| crystal | symmetry | case | functional | remark | result |
|---|---|---|---|---|---|
| ferroelectric LiTaO3 | R3c | -1% uniaxial strain parallel to [11-20] | GGA-PBEsol | doubtful | directionally averaged hole effective mass (harmonic mean) 1.971 m0 |
| monoclinic Cd3HgS3Se | Pm | +3% strain along [001], no Poisson relaxation | PBE+D3 | - | directionally averaged hole effective mass (harmonic mean) 0.194 m0; energy relative to the unstrained structure 5.593 meV per atom; uniaxial stress (tension positive) 2.235 GPa |
| monoclinic CsRbGe2Br6 | Pm | - | GGA-PBEsol | doubtful | directionally averaged hole effective mass (harmonic mean) 1.512 m0 |
| GaB2N2P | Cm | at 15 GPa | GLLB-SC | doubtful | directionally averaged hole effective mass (harmonic mean) 0.528 m0 |
| monoclinic HfGeSiSe6 | P2 | - | GGA-PBE | - | directionally averaged hole effective mass (harmonic mean) 1.030 m0 |
| hexagonal H4NF | P63mc | - | GGA-PBEsol | doubtful | directionally averaged hole effective mass (harmonic mean) 5.533 m0 |
| beta-Ge3N4 | - | - | GGA-PBE | doubtful | directionally averaged hole effective mass (harmonic mean) 6.364 m0 |
| cubic ordered AlSb0.75P0.25 | P-43m | +1% uniaxial strain parallel to [111] | GLLB-SC | - | directionally averaged hole effective mass (harmonic mean) 0.243 m0 |